First-principles data

monolayer MoS$_2$ with 2.9 S per nm² replaced by Cl, removal of one surface atom as SCl2(g), 1.40 nm² slab cell by rev-vdW-DF2//r2SCAN+rVV10 (remark: not checked against measurements; an upper bound) -> removal energy (at the easiest site found, with any ligands taken from the surface) 5.95 eV
rearranged variant of OH/a-InGaZnO$_4$ after 5.2 F-for-OH substitutions per nm², removal of one surface atom as ZnF2(g), 1.16 nm² slab cell by rev-vdW-DF2//r2SCAN+rVV10 (remark: not checked against measurements; an upper bound; one patch of a glass that a learned potential made) -> removal energy (at the easiest site found, with any ligands taken from the surface) 3.91 eV
initially pristine α-Al$_2$O$_3$(0001) with HF adsorbed at 7.3 nm⁻², removal of one surface atom as H2O(g), 1.37 nm² slab cell by HSE06//r2SCAN+rVV10 (remark: not checked against measurements; a rebuilt layer, which a real surface needn't reach; an upper bound) -> removal energy (at the easiest site found, with any ligands taken from the surface) 1.37 eV
HBr-covered InP(110) (8.2 HBr/nm², initially bare), removal of one surface atom as InBr3(g), 1.47 nm² slab cell by RPBE//r2SCAN+rVV10 (remark: not checked against measurements; a rebuilt layer, which a real surface needn't reach; an upper bound) -> removal energy (at the easiest site found, with any ligands taken from the surface) 1.34 eV
clean Cu(110) surface after uptake of 5.6 O atoms/nm², removal of one surface atom as CuO(g), 0.72 nm² slab cell by RPBE//r2SCAN+rVV10 (remark: not checked against measurements; a rebuilt layer, which a real surface needn't reach; an upper bound) -> removal energy (at the easiest site found, with any ligands taken from the surface) 4.56 eV
Br-substituted, initially bare wurtzite ZnO(10$\bar{1}$0) (4.5 O nm⁻² removed, 2 Br added per O removed), removal of one surface atom as ZnBr2(g), 1.34 nm² slab cell by r2SCAN+rVV10 (remark: not checked against measurements; a rebuilt layer, which a real surface needn't reach; an upper bound) -> removal energy (at the easiest site found, with any ligands taken from the surface) 2.41 eV
hydroxylated m-ZrO$_2$($\bar{1}$11) (4.5 bridging OH nm⁻²) after exchange of 4.5 OH nm⁻² for Cl, removal of one surface atom as ZrCl4(g), 1.33 nm² slab cell by RPBE//r2SCAN+rVV10 (remark: not checked against measurements; an upper bound) -> removal energy (at the easiest site found, with any ligands taken from the surface) 4.18 eV
clean Pt(111) surface after uptake of 5.0 Cl atoms/nm², removal of one surface atom as PtCl4(g), 0.80 nm² slab cell by rev-vdW-DF2//r2SCAN+rVV10 (remark: not checked against measurements; an upper bound; r2SCAN+rVV10's magnetism here may be an artefact) -> removal energy (at the easiest site found, with any ligands taken from the surface) 5.94 eV
OH-bearing a-SiO$_2$ + 1.4 HF(ads)/nm² in a rearranged geometry, removal of one surface atom as H2O(g), 1.45 nm² slab cell by rev-vdW-DF2//r2SCAN+rVV10 (remark: not checked against measurements; a rebuilt layer, which a real surface needn't reach; an upper bound; one patch of a glass that a learned potential made) -> removal energy (at the easiest site found, with any ligands taken from the surface) 0.80 eV
OH-bearing a-Ta$_2$O$_5$ + 4.7 HF(ads)/nm² in a rearranged geometry, removal of one surface atom as H2O(g), 1.27 nm² slab cell by rev-vdW-DF2//r2SCAN+rVV10 (remark: not checked against measurements; a rebuilt layer, which a real surface needn't reach; an upper bound; one patch of a glass that a learned potential made) -> removal energy (at the easiest site found, with any ligands taken from the surface) 0.87 eV
Si(100)-(2×1), with one H on each dimer atom, after replacing 5.1 H per nm² by Br, removal of one surface atom as SiBr2(g), 1.18 nm² cell by r2SCAN+rVV10 (remark: not checked against measurements; an upper bound) -> removal energy (at the easiest site found, with any ligands taken from the surface) 5.74 eV
formerly bare AlN(10$\bar{1}$0) after exchanging 1.1 N per nm² for F at 3 F per N, removal of one surface atom as AlF3(g), 0.93 nm² slab cell by HSE06//r2SCAN+rVV10 (remark: not checked against measurements; an upper bound) -> removal energy (at the easiest site found, with any ligands taken from the surface) 7.82 eV